Computed values

hexagonal C1 N3 Nb2 Ta2 (space group P-6m2)
functional: DFT (PBE)
lattice constant a: 3.096 Å
lattice constant c: 10.66 Å
density: 11.29 g/cm³
mean distance to the nearest neighbour: 2.209 Å
shortest distance from Ta to its first shell of neighbours: 2.185 Å
longest distance from Ta to its first shell of neighbours: 2.273 Å

trigonal Co2 Mn1 (space group P-3m1), at 5 gigapascals
functional: DFT-LDA
density of states within about 0.2 eV of the Fermi level: 1.462 states/eV per atom
mean Fermi velocity: 3.010 10⁵ m/s

trigonal Ga2 N1 P1 (space group P3m1), -1.2% axial strain in the [0001] direction
functional: DFT (r2SCAN)
mean transverse strain: 0.255 %

Li3Ag3Sn2 (space group Pmm2)
functional: PET-OMAD-S (machine-learned potential)
remark: without LO-TO splitting
top optical phonon: 397 cm⁻¹